Ag4AuTe5 (space group I4/m)
functional: r2SCAN+rVV10
unscreened plasma frequency: 5.26 eV
RMS Fermi velocity: 7.25 ×10⁵ m/s
product of electrical resistivity ρ and carrier mean free path λ: 13.5 ×10⁻¹⁶ Ω m²
smallest intraband plasma frequency: 4.50 eV
maximum Drude plasma frequency: 6.53 eV
ρλ along the most favorable axis: 9.42 ×10⁻¹⁶ Ω m²

V2ZnAl (space group P4/mmm)
functional: r²SCAN
unscreened plasma frequency: 3.58 eV
RMS Fermi velocity: 4.69 ×10⁵ m/s
product of electrical resistivity ρ and carrier mean free path λ: 19.2 ×10⁻¹⁶ Ω m²
smallest intraband plasma frequency: 3.15 eV
maximum Drude plasma frequency: 3.77 eV
ρλ along the most favorable axis: 19.1 ×10⁻¹⁶ Ω m²

LaPt4Bi12 (space group Im-3)
functional: r2SCAN+rVV10
unscreened plasma frequency: 3.30 eV
RMS Fermi velocity: 4.62 ×10⁵ m/s
product of electrical resistivity ρ and carrier mean free path λ: 23.5 ×10⁻¹⁶ Ω m²

Pd2AgGe4 (space group R-3m)
functional: r²SCAN
unscreened plasma frequency: 5.83 eV
RMS Fermi velocity: 7.75 ×10⁵ m/s
product of electrical resistivity ρ and carrier mean free path λ: 12.0 ×10⁻¹⁶ Ω m²
smallest intraband plasma frequency: 4.61 eV
maximum Drude plasma frequency: 6.36 eV
ρλ along the most favorable axis: 10.2 ×10⁻¹⁶ Ω m²

HfNiPdZn (space group I-4m2)
functional: r²SCAN
unscreened plasma frequency: 2.34 eV
RMS Fermi velocity: 3.03 ×10⁵ m/s
product of electrical resistivity ρ and carrier mean free path λ: 36.6 ×10⁻¹⁶ Ω m²
smallest intraband plasma frequency: 1.78 eV
maximum Drude plasma frequency: 2.57 eV
ρλ along the most favorable axis: 35.1 ×10⁻¹⁶ Ω m²

Hf5Ge3N (space group P63/mcm)
functional: r²SCAN
unscreened plasma frequency: 2.71 eV
RMS Fermi velocity: 3.89 ×10⁵ m/s
product of electrical resistivity ρ and carrier mean free path λ: 27.3 ×10⁻¹⁶ Ω m²
smallest intraband plasma frequency: 2.31 eV
maximum Drude plasma frequency: 3.39 eV
ρλ along the most favorable axis: 19.3 ×10⁻¹⁶ Ω m²

La2Zn3GaAl4 (space group P-4m2)
functional: r²SCAN
unscreened plasma frequency: 3.70 eV
RMS Fermi velocity: 6.65 ×10⁵ m/s
product of electrical resistivity ρ and carrier mean free path λ: 27.2 ×10⁻¹⁶ Ω m²
smallest intraband plasma frequency: 2.41 eV
maximum Drude plasma frequency: 4.19 eV
ρλ along the most favorable axis: 22.4 ×10⁻¹⁶ Ω m²

La2Mg4PdAu (space group Amm2)
functional: r²SCAN
unscreened plasma frequency: 3.17 eV
RMS Fermi velocity: 4.39 ×10⁵ m/s
product of electrical resistivity ρ and carrier mean free path λ: 22.9 ×10⁻¹⁶ Ω m²
smallest intraband plasma frequency: 2.67 eV
maximum Drude plasma frequency: 3.98 eV
ρλ along the most favorable axis: 15.3 ×10⁻¹⁶ Ω m²

Li2BaSi (space group Pmmn)
functional: r²SCAN
unscreened plasma frequency: 0.79 eV
RMS Fermi velocity: 2.63 ×10⁵ m/s
product of electrical resistivity ρ and carrier mean free path λ: 216 ×10⁻¹⁶ Ω m²
smallest intraband plasma frequency: 0.63 eV
maximum Drude plasma frequency: 0.97 eV
ρλ along the most favorable axis: 149 ×10⁻¹⁶ Ω m²

BaAu2Bi4 (space group P42/mnm)
functional: r2SCAN+rVV10
unscreened plasma frequency: 3.35 eV
RMS Fermi velocity: 5.20 ×10⁵ m/s
product of electrical resistivity ρ and carrier mean free path λ: 25.2 ×10⁻¹⁶ Ω m²
smallest intraband plasma frequency: 3.14 eV
maximum Drude plasma frequency: 3.45 eV
ρλ along the most favorable axis: 23.2 ×10⁻¹⁶ Ω m²

Cr3Mn2Ga2 (space group R-3m)
functional: r²SCAN
unscreened plasma frequency: 2.67 eV
RMS Fermi velocity: 3.20 ×10⁵ m/s
product of electrical resistivity ρ and carrier mean free path λ: 23.8 ×10⁻¹⁶ Ω m²
smallest intraband plasma frequency: 2.17 eV
maximum Drude plasma frequency: 2.88 eV
ρλ along the most favorable axis: 20.1 ×10⁻¹⁶ Ω m²

NbNiPt5 (space group P4/mmm)
functional: r²SCAN
unscreened plasma frequency: 4.41 eV
RMS Fermi velocity: 4.36 ×10⁵ m/s
product of electrical resistivity ρ and carrier mean free path λ: 12.1 ×10⁻¹⁶ Ω m²
smallest intraband plasma frequency: 4.32 eV
maximum Drude plasma frequency: 4.46 eV
ρλ along the most favorable axis: 12.0 ×10⁻¹⁶ Ω m²

AgSn2GeTe4 (space group P2/m)
functional: r2SCAN+rVV10
unscreened plasma frequency: 3.40 eV
RMS Fermi velocity: 6.99 ×10⁵ m/s
product of electrical resistivity ρ and carrier mean free path λ: 31.4 ×10⁻¹⁶ Ω m²
smallest intraband plasma frequency: 3.10 eV
maximum Drude plasma frequency: 3.88 eV
ρλ along the most favorable axis: 25.1 ×10⁻¹⁶ Ω m²

WMo5 (space group C2/m)
functional: r²SCAN
unscreened plasma frequency: 7.68 eV
RMS Fermi velocity: 8.25 ×10⁵ m/s
product of electrical resistivity ρ and carrier mean free path λ: 7.32 ×10⁻¹⁶ Ω m²
smallest intraband plasma frequency: 7.45 eV
maximum Drude plasma frequency: 7.92 eV
ρλ along the most favorable axis: 6.74 ×10⁻¹⁶ Ω m²

Ba4Zn3Si5 (space group P-6m2)
functional: r²SCAN
unscreened plasma frequency: 3.09 eV
RMS Fermi velocity: 5.10 ×10⁵ m/s
product of electrical resistivity ρ and carrier mean free path λ: 28.7 ×10⁻¹⁶ Ω m²
smallest intraband plasma frequency: 0.41 eV
maximum Drude plasma frequency: 3.78 eV
ρλ along the most favorable axis: 19.3 ×10⁻¹⁶ Ω m²

CaPd3Sn2 (space group Pnma)
functional: r²SCAN
unscreened plasma frequency: 3.74 eV
RMS Fermi velocity: 5.05 ×10⁵ m/s
product of electrical resistivity ρ and carrier mean free path λ: 19.2 ×10⁻¹⁶ Ω m²
smallest intraband plasma frequency: 2.50 eV
maximum Drude plasma frequency: 5.06 eV
ρλ along the most favorable axis: 11.4 ×10⁻¹⁶ Ω m²